First-principles data

ωB97M-V without VV10//ωB97X-D3(BJ) run on gaseous Ag(CO), name: carbonylsilver (remark: not checked against measurements) finished: mean static electronic polarisability = 11.9 Å³
r2SCAN+rVV10 run on bare CoSi2(111), ending in a Si-Co-Si trilayer, O atom (bonded to C, and to Si of the surface) of intact adsorbed acetone, coverage 0.91 per nm² (remark: a bond of the surface opens) finished: d_O-C = 1.46 Å, adsorbate–surface O–Si bond length = 1.67 Å, z coordinate relative to the highest non-hydrogen atom of the slab without adsorbate = 1.8 Å
PBE0-D3(BJ) run on gas-phase reaction Ti(NMe2)3(OiPr) → Ti(NMe2)3(OH) + propene finished: size of the imaginary frequency along the reaction coordinate at the transition state = 1840 cm-1, C-H distance of the breaking bond at the TS = 1.320 Å, O-C distance of the breaking bond at the TS = 2.008 Å, O···H separation in the TS structure for the nascent bond = 1.332 Å
rev-vdW-DF2 run on the reaction CH3N(C)CHCHN(CH2)CH2* → CH2N(CH2)CHCH* + CH3NC* on Ni-terminated δ-Ni2Si(100) (axes b < a < c) finished: length of the breaking N-C bond in the transition state = 2.01 Å, ν_imag of the transition state (magnitude, slab frozen) = 393 cm-1, transition-state net Bader charge of the adsorbate = -0.71 e, ZPVE correction to the forward barrier height = -0.08 eV
r²SCAN run on La-doped wurtzite Al₀.₆₇Sc₀.₃₃N with La on 16.7% of cation sites, (0001) film, +3% biaxial strain, one Al₂₄Sc₁₆La₈N₄₈ SQS, single-domain (remark: the same calculation in r2SCAN+rVV10 missed its lab check) finished: clamped-film piezoelectric coefficient d33,f along the film normal = 15.04 pm/V
GGA-PBEsol run on L12 Al₃Sc Σ5 (210)[001] STGB containing Cu substituted for Al, solute coverage 0.89 atoms/nm² (remark: not checked against measurements) finished: segregation energy relative to the equivalent site in bulk Al₃Sc (negative if bound), most stable site = -0.60 eV
HSE06 on r2SCAN geometries run on amorphous multicomponent oxide with In, Ga and Zn cations in a mole ratio of 2:1:1, O atom (bonded to 3 In and 1 Ga; 2.75 Å from the defect) at an O vacancy (charge 0; the missing O was bonded to 3 In and 1 Zn; nearest metals Zn at 1.8 Å, In at 1.9 Å, In at 2.1 Å, In at 2.2 Å and In at 3.6 Å) (remark: such values missed their lab check; a learned potential made the glass; includes a lasting rearrangement of the glass) finished: ¹⁷O quadrupole coupling C_Q (eQV_zz/h) = -2.90 MHz
r2SCAN+rVV10 run on vacancy-compensated Mg-doped Hf₀.₅Zr₀.₅O₂ (monoclinic, P21/c) with 6.25% Mg on cation sites and 3.12% vacancies on O sites, coherent with the (001) plane of the polar phase at -2% biaxial strain, in its own most stable orientation, one SQS supercell (Hf₁₅Zr₁₅Mg₂O₆₂) finished: effective coordination number of O = 3.4, d_mean(O), bond length = 2.108 Å
optB88-vdW//rev-vdW-DF2 run on CH₂CCH₂* → CH₂CCH* + H* on Ir(211) (remark: the same calculation in rev-vdW-DF2 missed its lab check) finished: activation barrier relative to the adsorbed reactant = 0.70 eV, apparent activation energy relative to the gas-phase reactant = -2.19 eV
r2SCAN+rVV10 run on BCl3 adsorbed on Si(111), with one CH3 on each top Si atom, coverage 0.87 per nm², intact (remark: not checked against measurements) finished: E_slab+ads − E_slab − E_ads,free = -0.30 eV
r²SCAN run on N_O defect in amorphous InGaZnO₄, on O site, pre-defect bond distances 1.91 Å to Zn and 2.16/2.16/2.29 Å to In (remark: a learned potential made the glass; not checked against measurements, and a related check on crystals missed; a single hole may be bound too weakly; one site in one model) finished: effective correlation energy U = 0.54 eV
RPBE run on Si₂H₆ on clean W(110), molecular adsorption, coverage 0.88 nm⁻² (remark: the same calculation in r2SCAN+rVV10 missed its lab check; partly dissociated, with a bond stretched by over 18%; at best metastable, as a reacted form is lower in r2SCAN+rVV10) finished: E_slab+ads − E_slab − E_ads,free = -3.84 eV
rev-vdW-DF2//r2SCAN+rVV10 run on pristine monoclinic ZrO₂(1̄11), reaction Zr* + 2 AlCl3(g) → [2 Al in Zr's place, with 2 Cl adsorbed]* + ZrCl4(g) at a top Zr atom (originally bonded to 6 O), 1.33 nm² supercell (remark: not checked against measurements) finished: reaction energy ΔE of the surface conversion = -2.92 eV
HSE run on GaN, F substitutional on N adjacent to a F substitutional on N, ground-state configuration in each charge state (remark: the pair may not be bound; its two charges lie on unlike sites or axes; not checked against measurements) finished: (4+/2+) level relative to the valence band maximum = 1.33 eV, pressure dependence of the (+4/+2) level above E_V, d(E_T − E_V)/dP = -15 meV/GPa, pressure coefficient of the depth of the (+4/+2) charge transition level below the conduction band edge = 53 meV/GPa
HSE06-D3(BJ) on r2SCAN+rVV10 geometries run on bilayer of MoSSe (Se-Mo-S from the bottom) on WSe2 midway between AbA BaB and AbA CbC stacking, registry given bottom first, anions in caps, strained to a shared lattice constant a (remark: not checked against measurements) finished: out-of-plane potential difference (top minus bottom, in vacuum) = -790.1 mV
r2SCAN+rVV10 run on clean Ru(0001), Mo atom (bonded to 5 C, and to 4 Ru of the surface) of intact adsorbed Mo(C6H6)2, adsorbed at an areal density of 0.99/nm² (remark: partly dissociated, with a bond stretched by over 18%; at best metastable, as a reacted form is lower) finished: min. Mo-C bond distance = 2.26 Å, longest Mo–C bond length = 2.49 Å, shortest adsorbate–surface Mo–Ru distance = 2.42 Å, length of the longest bond from molybdenum to surface ruthenium = 3.05 Å, z coordinate relative to the highest non-hydrogen atom of the slab without adsorbate = 2.0 Å
PBEsol ΔSCF on r2SCAN+rVV10 geometries run on bare C54-TiSi2(001), surface Ti atom (bonded to 8 Si, and to F of the adsorbate; 0.1 Å above the adsorbate-free surface's top heavy atom) beside reacted WF6 (split into F4W (on Si and Ti), F (on Si and Ti) and F (on Ti)), coverage 0.64 per nm² (remark: its lab check passed, but had no case like this; the thin slab distorts; the surface is metastable, as it has a lower form; other products may be lower) finished: Ti 2p3/2 chemical shift referenced to the substrate's own Ti 2p3/2 line = 0.75 eV
DFT-LDA run on antipolar o-HfO₂ (Pbca) with 3.12% of cation sites occupied by Al and 3.12% by Nb, cell and ions relaxed to zero stress, single Hf₃₀AlNbO₆₄ SQS cell (remark: not checked against measurements) finished: energy above the polar orthorhombic phase (Pca2_1) = -15.3 meV per formula unit
B2GP-PLYP-D3(BJ)//ωB97X-D3(BJ) run on gas-phase dissociative electron attachment e⁻ + SnMe3(CH2tBu) → SnMe2(CH2tBu)⁻ + CH3 (remark: not checked against measurements) finished: thermochemical onset at 0 K = 1.25 eV
r2SCAN-D4//ωB97X-D3(BJ) run on reaction AlF₂Br(g) + e⁻ → AlFBr⁺(g) + F⁻(g) + e⁻ (remark: not checked against measurements) finished: thermochemical onset at 0 K = 11.32 eV
r2SCAN+rVV10//rev-vdW-DF2 run on conversion of an adsorbed C5 ring to adsorbed CCCCC on Mo(321), ring-C5: a ring of bare carbon atoms (remark: not checked against measurements) finished: surface reaction energy ΔE, each adsorbate in its own cell = -2.02 eV
PBEsol on HSE06 geometries run on alpha-quartz SiO₂, O vacancy defect adjacent to a Ge substitutional on Si, charge +1, spin 1/2, about C1 symmetry, nucleus: Ge with 3 O at 1.75 Å, part of the defect and with the most spin (remark: this charge is never the stable one; the isotropic part lacks core polarization) finished: ⁷³Ge Fermi contact hyperfine interaction = -622 MHz, b(⁷³Ge) (hyperfine tensor with A∥ = a + 2b) = -20.5 MHz
HSE run on N₂_i molecule in a-In-Ga-Zn-O at an In:Ga:Zn atomic ratio of 5:1:6, mean for sites next to voids, Fermi energy at the conduction band edge, with respect to gaseous N₂ (remark: a learned potential made the glass; not checked against measurements; without dispersion) finished: E_f (q = 0) = 1.48 eV
r2SCAN-D4//ωB97X-D3(BJ) run on gas-phase dissociation SiMe3(NHSiMe3) → SiMe3 + NHSiMe3 (remark: not checked against measurements) finished: 0 K bond dissociation energy = 4.62 eV